Computed values

[optB88-vdW] CuAl4 in Immm, neutral Al vacancy (VAl) (next to 11 Al and 1 Cu), supercell of 35 atoms: density of electronic states g(E) within roughly 0.4 eV on either side of the Fermi level = 0.380 states/eV per atom